Calculations on Ge_Al-N_O in α-aluminum oxide with DFT-HSE06 (remark: Ge_Al–N_O(+4) may not be converged; N_O(+4) may not be converged) yield a binding energy E_b for Fermi level at the valence band maximum (isolated defects minus complex) of -1.29 eV.

With r²SCAN with HSE06 band edges, we obtain for Li on Hg's site in MgHgO2 in R-3m (remark: further charges may be stable) a ZPL (e⁻ capture at q = 0) of 2.05 eV, a reorganisation energy λ for electron capture by a centre of charge 0 of 0.64 eV, an average phonon energy ⟨ħω⟩ for electron trapping at a defect of charge 0 of 47 meV, a HR factor S, lower limit (e⁻ capture, charge state 0) of 13.7, a configuration-coordinate crossing-point barrier for electron capture by the 0 charge state of 0.76 eV and an emission peak energy for radiative electron capture in charge state 0 of 1.40 eV.

Calculations on a neutral V_S center in GaZn₂CuS₄ in I4̄2m (at the S-rich extreme) with DFT-r2SCAN yield a defect formation energy without geometry optimisation of 4.25 eV and a ΔM_net of 0.0 Bohr magnetons.

Calculations on AlGaTeS in P3m1 with r²SCAN+rVV10 yield a nearest-neighbour Al–S distance of 2.39 Å, a nearest-neighbour Ga–Al distance of 2.46 Å and a nearest-neighbour Ga–Te distance of 2.61 Å.

Calculations on Cl on O's site in Zn3Mo2O9 in P21/m (site 2e at 0.58 0.25 0.16) with r²SCAN with HSE06 band edges (remark: further charges may be stable) yield an emission FWHM at 300 K for hole capture in charge state 0 of 0.67 eV.

With r²SCAN with HSE06 band edges, we obtain for Mo₃Mg₂O₈ in P6₃mc (remark: only lower bounds) a p-type limit of E_F − E_V of 1.03 eV and an E_C − E_F at the n-type dopability limit of -0.47 eV.

Calculations on a B_O center in ZrO₂ (zirconium dioxide) in P4₂/nmc (under the most favorable growth conditions for the defect) with r²SCAN with HSE06 band edges (remark: further charges may be stable) yield a defect formation energy ΔH_D,q (q = +3, E_F = E_V) of -7.91 eV, a defect formation energy ΔH_D,q (q = +2, E_F = E_V) of -3.32 eV, a defect formation energy ΔH_D,q (q = 0, E_F = E_V) of 5.00 eV, a defect formation energy ΔH_D,q (q = -1, E_F = E_V) of 9.55 eV, a defect formation energy ΔH_D,q (q = -2, E_F = E_V) of 14.06 eV and a defect formation energy ΔH_D,q (q = -3, E_F = E_V) of 17.81 eV.

Calculations on the KAuS₂O₈ (100) surface in C2/c (terminated by O over S, O and O) with DFT-r2SCAN yield an occupied surface-state level above the bulk VBM of 0.40 eV and an isotropic surface stress f (tensile positive) of 0.3 N/m.

With DFT-r2SCAN, we obtain for the Bi₆SeO₁₂ (213̄4) surface in R3̄ (terminated by 2 O over 3 O, from the bulk band edges) an E_vac − E_VBM of 5.68 eV.

Calculations on the (110) surface of Ag2CuPSe4 in I-4 (ending in Se over AgP and, on the other side, ending in Se over AgCu) with DFT-r2SCAN yield an average surface formation energy of 0.38 J m⁻² and a mean tensile surface stress τ (in-plane average) of 1.0 N/m.

With r²SCAN+rVV10, we obtain for BiSbSe₃ in Pnma a nearest-neighbour Sb–Se distance of 2.65 Å and a nearest-neighbour Bi–Se distance of 2.81 Å.

Calculations on the (111) surface of BaS3 in P21212 (ending in S over BaS, from the bulk band edges) with r²SCAN+rVV10 yield an E_vac − E_CBM of 3.40 eV.

With r²SCAN+rVV10 with HSE06 band edges, we obtain for Te on Al's site in GaAlTe3 in Cc (remark: further charges may be stable) a number of unpaired electrons in the +1 charge state of 0.00, a number of unpaired electrons in the 0 charge state of 1, a number of unpaired electrons in the -1 charge state of 0.00 and a number of unpaired electrons in the -3 charge state of 0.00.

Calculations on a random alloy of Bi₁.₉₅₈La₀.₀₄₂S₃ in Pnma with r²SCAN+rVV10 yield an E_f of -0.50 eV atom⁻¹.

Calculations on the ordered MgSe₀.₇₅S₀.₂₅ (110) surface in Pmn2₁ (terminated by MgS over MgSe, from the bulk band edges) with r²SCAN+rVV10 yield an E_vac − E_CBM of 2.99 eV.

Calculations on a dilute Ru solute in Sn₂Mg₄Sr in P4₂/mnm with DFT-r2SCAN (remark: it replaces Mg; with a chemical potential of 0.0 eV for the replaced atom) yield an impurity solution energy relative to its pure element of 1.05 eV.

Calculations on Ca_Hf-V_O in monoclinic hafnia in P2₁/c with DFT-r2SCAN yield a binding energy E_b for (Ca_Hf–V_O)⁰ from Ca_Hf²⁻ + V_O²⁺ (isolated defects minus complex) of 1.65 eV, a binding energy E_b for (Ca_Hf–V_O)⁻ from Ca_Hf²⁻ + V_O⁺ (isolated defects minus complex) of 1.01 eV and a binding energy E_b for (Ca_Hf–V_O)²⁻ from Ca_Hf²⁻ + V_O⁰ (isolated defects minus complex) of 0.12 eV.

Calculations on interstitial Cu in MgSO4 in Pnma with r²SCAN with HSE06 band edges (remark: further charges may be stable) yield a number of unpaired electrons in the +2 charge state of 1, a number of unpaired electrons in the +1 charge state of 0.00 and a number of unpaired electrons in the -1 charge state of 0.00.

Calculations on interstitial H in SrP3 in C2/m (in the growth that favours it most) with r²SCAN with HSE06 band edges (remark: further charges may be stable) yield a defect formation energy ΔH_D,q (q = +1, E_F = E_V) of 0.89 eV and a defect formation energy ΔH_D,q (q = -1, E_F = E_V) of 2.67 eV.

With r²SCAN+rVV10, we obtain for Ca₂AtBr₃ in R3̄m a geometric thickness of one layer (without vdW radii) of 4.06 Å, a single-layer strain on separation from the parent crystal of 0.0 %, an interlayer spacing in the crystal of 6.69 Å and a shortest interatomic distance between layers of 4.04 Å.

Calculations on a Ba_In center in InBa₃Se₄Br in I4/mcm (under the most favorable growth conditions for the defect) with r²SCAN+rVV10 with HSE06 band edges yield a defect formation energy ΔH_D,q (q = +3, E_F = E_V) of 1.72 eV, a defect formation energy ΔH_D,q (q = +2, E_F = E_V) of 2.42 eV, a defect formation energy ΔH_D,q (q = +1, E_F = E_V) of 2.67 eV, a defect formation energy ΔH_D,q (q = 0, E_F = E_V) of 3.30 eV and a defect formation energy ΔH_D,q (q = -1, E_F = E_V) of 4.35 eV.

Calculations on the AlGa₂InO₆ (110) surface in C2/c (terminated by O over In) with DFT-r2SCAN yield a γ_surf of 1.14 J m⁻².

Calculations on AlTe (aluminum monotelluride) in C2/m with r²SCAN+rVV10 yield an E_exf of 13.3 meV/Å², an exfoliation energy per atom of 54 meV per atom and a monolayer E_vac − E_VBM of 5.22 eV.

Calculations on the Fe₂BaP₂ (103) surface in I4/mmm (terminated by Fe over P) with DFT-r2SCAN yield an isotropic surface stress f (tensile positive) of 0.2 N/m.

With r²SCAN+rVV10, we obtain for P2TeS6 in R3 a calculated energy band gap of an isolated layer of 1.89 eV, a calculated minimum direct band gap of the monolayer of 2.08 eV and a calculated SOC-included band gap E_g of the monolayer of 1.71 eV.

With r²SCAN with HSE06 band edges, we obtain for an Oᵢ center in CsNO₂ (cesium nitrite) in P3₁21 a number of unpaired electrons in the 0 charge state of 0.00, a number of unpaired electrons in the -1 charge state of 1 and a number of unpaired electrons in the -2 charge state of 0.00.

Calculations on Ca on Sn's site in Ca2SnO4 in Imma (in the growth that favours it most) with r²SCAN with HSE06 band edges (remark: further charges may be stable) yield a defect formation energy ΔH_D,q (q = -1, E_F = E_V) of 3.84 eV and a defect formation energy ΔH_D,q (q = -2, E_F = E_V) of 5.58 eV.

With DFT-HSE06, we obtain for the Cu₂LuO₄ (211) surface in I4₁/a (terminated by LuO₂ over Cu₃O₂, from the bulk band edges) an E_vac − E_VBM of 6.59 eV.

With DFT-HSE06, we obtain for the C₁₂H₁₆CaK₂N₁₂O₁₆ (111̄) surface in C2/m (terminated by H over O, from the bulk band edges) an E_vac − E_VBM of 7.56 eV.

With r²SCAN+rVV10, we obtain for the chalcopyrite zinc tin arsenide (001) surface (terminated by half a layer of As over ZnSn, from the bulk band edges) an E_vac − E_VBM of 5.07 eV.

Calculations on Sc on In's site in Sc3InS6 in R3 (in the growth that favours it most) with r²SCAN with HSE06 band edges (remark: further charges may be stable) yield a defect formation energy ΔH_D,q (q = +2, E_F = E_V) of -0.29 eV and a defect formation energy ΔH_D,q (q = 0, E_F = E_V) of -0.10 eV.

Calculations on Fe₂CuSr₃O₈ in Pmmm with DFT-r2SCAN yield a nearest-neighbour Cu–O distance of 1.87 Å, a nearest-neighbour Fe–O distance of 1.88 Å and a nearest-neighbour Sr–O distance of 2.64 Å.